Simulation summary

DFT (r2SCAN) gives an Ag$_{2}$PdF$_{4}$(301) slab (I4/mmm) (top layer AgF$_{2}$, then Pd) an E$_{surf}$ of 0.3 J m⁻².
DFT (r2SCAN) predicts that a La$_{11}$Mn$_{3}$C$_{18}$(01$\bar{1}$2) slab (R$\bar{3}$) (top layer LaC (out of La$_{2}$C$_{3}$), then LaC, C, LaC$_{2}$ (out of La$_{2}$C$_{3}$) and C) has an E$_{surf}$ of 1.4 J m⁻².
r²SCAN+rVV10 gives AgCuZnSiTe4(110) surface (#82) (a half layer of AgCuTe2 termination above Te) an E$_{surf}$ of 0.5 J m⁻².
DFT (r2SCAN) gives a Pb$_{2}$O$_{3}$(01$\bar{1}$8) slab (R$\bar{3}$) (top layer half a layer of O, then Pb, half a layer of O and Pb) an E$_{surf}$ of 0.4 J m⁻².
r²SCAN+rVV10 predicts that a Rb$_{2}$C$_{6}$O$_{4}$Br$_{2}$·2H$_{2}$O(101) slab (P2$_{1}$/c) (top layer Rb (out of RbC$_{2}$O$_{2}$H), then Br, half a layer of H, O, C, C$_{2}$O$_{2}$H (out of RbC$_{2}$O$_{2}$H), RbC$_{2}$O$_{2}$H, C, O, Br, 2 H, Br, O, C, RbC$_{2}$O$_{2}$H and RbC$_{2}$O$_{2}$H) has an E$_{surf}$ of 0.2 J m⁻².
DFT (r2SCAN) gives a Ruddlesden-Popper Ba$_{2}$ZrO$_{4}$(001) slab (I4/mmm) (top layer O, then Ba) an E$_{surf}$ of 0.6 J m⁻².
DFT (r2SCAN) gives the (10-11) surface of SrZn2N2 (P-3m1) (ending in Zn over N) an E$_{surf}$ of 0.7 J m⁻².
DFT (r2SCAN) predicts that the (110) surface of Pt3Si (C2/m) (ending in Pt2Si over Pt) has an E$_{surf}$ of 1.6 J m⁻².
r²SCAN+rVV10 predicts that a C$_{6}$H$_{4}$Cl$_{2}$CuN$_{2}$S(001) slab (P2$_{1}$/m) (top layer 2 H, then half a layer of C and C$_{2}$H$_{2}$) has an E$_{surf}$ of 0.1 J m⁻².
r²SCAN+rVV10 gives a Cs$_{3}$AsSe$_{4}$(010) slab (Pnma) (top layer Cs, then Se) an E$_{surf}$ of 0.2 J m⁻².
r²SCAN+rVV10 predicts that a K$_{2}$OsCOBr$_{5}$(001) slab (Pnma) (top layer O, then Br, C, Br, Br and 2 K) has an E$_{surf}$ of 0.2 J m⁻².
Experiment gives the (110) surface of ZnTe (F-43m) a surface energy of 0.56 J/m² ((110) face, fracture energy, fracture experiments). r²SCAN+rVV10 predicts that a ZnTe(110) slab (top layer ZnTe, then ZnTe) has an E$_{surf}$ of 0.4 J m⁻².
DFT (r2SCAN) predicts that a half-Heusler TmNiBi(100) slab (top layer half a layer of Ni, then TmBi) has an E$_{surf}$ of 1.3 J m⁻².
DFT (r2SCAN) predicts that a Ca$_{4}$TiN$_{4}$(101) slab (P$\bar{1}$) (top layer Ca, then CaN) has an E$_{surf}$ of 1.1 J m⁻².
DFT (r2SCAN) predicts that an alpha-PdBi$_{2}$(010) slab (top layer half a layer of PdBi$_{2}$, then PdBi$_{2}$) has an E$_{surf}$ of 0.7 J m⁻².
DFT (r2SCAN) predicts that a NiRhP(001) slab (P4/nmm) (top layer Rh, then P) has an E$_{surf}$ of 2.1 J m⁻².
DFT (r2SCAN) gives a LiBa$_{2}$Cu$_{3}$O$_{6}$(111) slab (Fmmm) (top layer half a layer of Cu, then O) an E$_{surf}$ of 0.8 J m⁻².
DFT (r2SCAN) gives the (130) surface of BaCoOS (Cmcm) (ending in Co over Ba) an E$_{surf}$ of 0.6 J m⁻².
DFT (r2SCAN) gives a MgZrNi$_{2}$Bi$_{2}$(101) slab (I$\bar{4}$2d) (top layer half a layer of Ni, then MgBi) an E$_{surf}$ of 1.3 J m⁻².
r²SCAN+rVV10 predicts that an AsSe$_{2}$(001) slab (C2/m) (top layer Se, then Se and As) has an E$_{surf}$ of 0.2 J m⁻².
DFT (r2SCAN) predicts that the (011) surface of BiCuO3 (Pnma) (ending in half a plane of O over half a plane of Cu, half a plane of O and Bi) has an E$_{surf}$ of 0.7 J m⁻².
r²SCAN+rVV10 gives a Sb$_{4}$As$_{2}$Se$_{3}$(10$\bar{1}$) slab (C2/m) (top layer half a layer of Se, then Se and Sb) an E$_{surf}$ of 0.2 J m⁻².
DFT (r2SCAN) predicts that a BaCF(20$\bar{1}$) slab (C2/m) (top layer F, then C) has an E$_{surf}$ of 0.3 J m⁻².
DFT (r2SCAN) gives the (001) surface of LiCaSi2 (Pnma) (ending in Si over Li) an E$_{surf}$ of 0.8 J m⁻².
DFT (r2SCAN) predicts that a fcc Sr(100) slab (top layer Sr, then Sr) has an E$_{surf}$ of 0.4 J m⁻².
DFT (r2SCAN) gives the (401) surface of Mo3Al8 (C2/m) (ending in Mo3Al8 over Mo3Al8) an E$_{surf}$ of 2.2 J m⁻².
r²SCAN+rVV10 gives a Bi$_{3}$PS$_{3}$(001) slab (P2$_{1}$/m) (top layer S, then Bi$_{2}$P) an E$_{surf}$ of 0.4 J m⁻².
DFT (r2SCAN) predicts that a β-Li$_{2}$TiO$_{3}$(001) slab (C2/c) (top layer half a layer of Li, then 3 O) has an E$_{surf}$ of 1.1 J m⁻².
r²SCAN+U predicts that a hexagonal K$_{2}$MnF$_{6}$(10$\bar{1}$0) slab (top layer half a layer of K, then F) has an E$_{surf}$ of 0.3 J m⁻².
DFT (r2SCAN) predicts that the (0001) surface of YAg2Zn3 (P6/mmm) (ending in half a plane of Zn over YAg2) has an E$_{surf}$ of 1.3 J m⁻².
DFT (r2SCAN) gives the intermetallic SmPt4In(100) surface (F-43m, cubic) (terminated by half a plane of Sm over 2 Pt) an E$_{surf}$ of 1.4 J m⁻².
DFT (r2SCAN) predicts that a W$_{2}$MoCoB$_{3}$(100) slab (Cmcm) (top layer W$_{2}$MoCoB$_{3}$, then W$_{2}$MoCoB$_{3}$) has an E$_{surf}$ of 4.2 J m⁻².